Simulation summary

| compound | symmetry | system | functional | remark | result |
|---|---|---|---|---|---|
| tetragonal ordered Ge<sub>0.5</sub>Si<sub>0.5</sub>S<sub>2</sub> | No. 82 | - | HSE06 | - | calculated E<sub>g</sub>^dir 3.702 eV |
| trigonal InAl<sub>5</sub>P<sub>6</sub> | No. 156 | - | PBE | - | hole effective mass (harmonic mean over directions) 0.395 m₀ |
| tetragonal Mg<sub>2</sub>TiO<sub>4</sub> | - | -3% isotropic strain within the (001) plane | r2SCAN | - | hole effective mass (harmonic mean over directions) 1.855 m₀ |
| CrVO4 | Cmmm | - | PBE | - | magnetic moment 0.50 μB/atom |
| tetragonal IrCoAl<sub>2</sub> | No. 123 | uniaxial strain ∥ [100]: +2.4% | LDA | - | calculated E<sub>g</sub> 0.00 eV |
| orthorhombic ordered Mg<sub>0.75</sub>Zn<sub>0.25</sub>F<sub>2</sub> | No. 71 | - | HSE06 | - | calculated E<sub>g</sub> 8.00 eV |
| triclinic SbTiNbO<sub>6</sub> | No. 2 | - | PBEsol0 | - | calculated E<sub>g</sub>^dir 4.044 eV |
| 2H-AlP | - | at the lattice parameters of GaP | PBE | without LO-TO splitting | highest Γ-point phonon frequency 426 cm⁻¹ |
| trigonal MgCd<sub>2</sub>CoO<sub>4</sub> | No. 156 | - | PBE | not the ground state | density 5.385 g/cc; mean nearest-neighbour distance 2.032 Å; unit-cell edge length a 3.412 Å; c 11.38 Å; average of the 4 shortest interatomic distances from the Co site 2.015 Å |
| rhombohedral ordered Mg<sub>0.75</sub>Zn<sub>0.25</sub>O | No. 166 | under an applied pressure of 3 GPa | SevenNet-l3i5 (machine-learned potential) | - | mean atomic volume 9.6 A^3/atom |
| HfSi3O8 | Cmmm | - | MACE-MPA-0 (machine-learned potential) | - | mean atomic volume 9.1 A^3/atom |
| LiAlSn2Sb4 | I-4 | at 3 GPa | PET-OMat-S (machine-learned potential) | - | mean atomic volume 30.8 A^3/atom |
| orthorhombic HfSi | No. 65 | - | PBE | - | DOS within ~0.2 eV of E<sub>F</sub> 0.470 states/eV per atom |
| monoclinic Pt<sub>3</sub>PdGeSi<sub>3</sub> | No. 6 | +3% isotropic strain within the (010) plane | PBE | - | DOS within ~0.2 eV of E<sub>F</sub> 0.281 states/eV per atom; E<sub>strain</sub> 15.42 meV/atom; average in-plane normal stress (+ tensile, − compressive) 4.677 GPa |
| Cu3Ag3Sn2 | P4mm | -4.5% biaxial strain in the (001) plane | r2SCAN | doubtful | E<sub>strain</sub> 12.80 meV/atom |
| tetragonal LaLuAl<sub>2</sub>O<sub>6</sub> | No. 121 | under an applied pressure of 1.5 GPa | PBE | - | unit-cell edge length a 5.290 Å; c 7.565 Å; density 7.277 g/cc; mean nearest-neighbour distance 2.002 Å; shortest O–neighbor distance in the first coordination shell 1.891 Å; maximum distance from O to its first-shell neighbors 1.918 Å |